With ωB97X-D3(BJ), we obtain for the transition state of the gas-phase protolysis NbCl5 + CH3OH → Nb(CH3O)Cl4 + HCl (singlet path) an interatomic distance R(Nb-Cl) of the cleaving bond of 2.70 Å, a Mayer bond order of the breaking Nb–Cl bond of 0.53, an interatomic distance R(H-O) of the cleaving bond of 1.36 Å, a Mayer bond order of the breaking H–O bond of 0.25, a Nb···O separation in the nascent bond of 1.99 Å and a Mayer bond order of the forming Nb-O bond of 0.74.

Calculations on the reaction O-H* + SiH(NMe2)3 → O-SiH(NMe2)2* + HNMe2 (first ligand exchange) on hydroxylated (101) surface of α-cristobalite SiO2, 4.9 OH nm⁻², all single silanols (1.63 nm² supercell) with ωB97M-V//r2SCAN+rVV10 with a CCSD(T) cluster correction (remark: not checked against measurements) yield a reactant adsorption energy (negative if bound) of -0.98 eV, a reaction energy from separated reactants to separated products of -1.19 eV, an energy change from separated reactants to products still adsorbed on the surface of -1.53 eV and a ΔE_des of the gaseous product of 0.33 eV.

Calculations on the aqueous equilibrium [ZrF6]²⁻ + F⁻ ⇌ [ZrF7]³⁻ with r2SCAN-D4/SMD//B3LYP-D4 with no outer waters (remark: the same calculation in ωB97M-V/SMD missed its lab check; the method's mean absolute error on like measurements is 8.8 log units) yield a log10 of the complex formation constant at 25 °C of -1.2.

Calculations on a pair of neutral Ga and Mo atoms in vacuum (lowest-energy state found, separate α and β spatial orbitals) with scalar-relativistic r2SCAN yield a ⟨S²⟩ value at R = 2.2 Å of 9.02 and a ⟨S²⟩ value at R = 2.4 Å of 9.19.

With DD-RSH-CAM, we obtain for interstitial As in α-Ga2O3 (R-3c) (remark: a lower state may be missing; a charge may not be stable; the host's gap may be too wide; this method missed its lab check) a (+1/-1) transition level above the valence band of 5.84 eV and a (+1/-1) transition level below the conduction band of 0.07 eV.

Calculations on pseudomorphic ruthenium on rhodium (111) (3 monolayers) with r2SCAN+rVV10 (remark: the slab's magnetism may be an artefact) yield an electron work function of 5.13 eV, a shortest interfacial bond length to substrate Rh of 2.66 Å, a mean Bader charge per first-layer atom of 0.06 e, a surface-layer spin moment per atom, magnitude, from Hirshfeld analysis of 0.00 Bohr magnetons and a d-band center of the top layer relative to the Fermi level of -1.61 eV.

With RPBE//rev-vdW-DF2, we obtain for Co(CH3CH(CH2)CH3)Cl adsorbed on Al/Co-terminated CoAl(110) (remark: the same calculation in rev-vdW-DF2 missed its lab check; the program warned about an electronic state) an E_form using solid Co and CH4, HCl and H2 gases as references of 3.51 eV.

With r²SCAN, we obtain for an ordered alloy with C on 1 of 32 Si sites in Si (Fd-3m) (neutral Si31C cell of symmetry I-43m, in shear on (111) along [11-2], other stresses relaxed) a stored elastic energy under 1.4% shear deformation of 0.7 meV per atom, a stored elastic energy under 3.5% shear deformation of 4.6 meV per atom, a stored elastic energy under 7% shear deformation of 17.7 meV per atom, a stored elastic energy under 10.5% shear deformation of 38.2 meV per atom, a stored elastic energy under 14% shear deformation of 64.7 meV per atom and a stored elastic energy under 17.5% shear deformation of 95.9 meV per atom.

With r2SCAN-D4//ωB97X-D3(BJ), we obtain for the gas-phase dissociative ionization e⁻ + V(OiPr)2 → V(OiPr)⁺ + OiPr + 2 e⁻ (remark: not checked against measurements) a minimum energy thermochemically required for the reaction at 0 K of 11.04 eV.

Calculations on an O atom (bonded to 4 Zn; 2.86 Å from the defect) at an O vacancy holding one H (charge -1; as H on metal; the missing O was bonded to 1 In, 1 Ga and 1 Zn; nearest metals Ga at 1.4 Å, In at 1.7 Å, Zn at 2.2 Å, Zn at 3.3 Å and In at 3.5 Å) in amorphous InGaZnO4 with r²SCAN (remark: not checked against measurements; a learned potential made the glass; metals trap two of the electrons, and in HSE06 such forms are almost never as stable as charge +1; without the cell's charged background, about 0.2 eV higher per unit of positive charge; with the core hole its sign may differ) yield an O 1s XPS binding energy shift (initial-state approximation) referenced to the mean of all O sites in the defect-free film of 0.24 eV and an initial-state O 1s core-level binding energy shift relative to the same atom in the defect-free structure of 0.45 eV.

With scalar-relativistic ωB97M-V, we obtain for a pair of neutral Li and Re atoms in vacuum (lowest-energy state found, with respect to the isolated atoms) (remark: not checked against measurements; lacks spin-orbit coupling, which matters here) an interaction potential at an internuclear distance of 1.3 Å of 8.312 eV, an interaction potential at an internuclear distance of 1.4 Å of 6.045 eV, an interaction potential at an internuclear distance of 1.5 Å of 4.628 eV, an interaction potential at an internuclear distance of 1.6 Å of 3.185 eV, an interaction potential at an internuclear distance of 1.8 Å of 1.313 eV and an interaction potential at an internuclear distance of 2 Å of 0.309 eV.

Calculations on Si-doped tetragonal Hf0.5Zr0.5O2 (P42/nmc) with 6.25% of the cation sites substituted (coherent with the (001) plane of the polar phase at -1% biaxial strain, in its own most stable orientation, one SQS supercell (Hf15Zr15Si2O64)) with LDA (remark: the same calculation in r2SCAN+rVV10 missed its lab check; the tetragonal cell is distorted, and is tetragonal only on average) yield a mean static dielectric constant at fixed strain of 42.2, a static ε^S33 in the film frame, with the fourfold axis in the film plane of 45.4, a lowest principal static κ at fixed strain of 19.0, a median principal value of the static relative permittivity tensor, constant strain of 33.7 and a maximum principal static dielectric constant, strain-clamped of 73.8.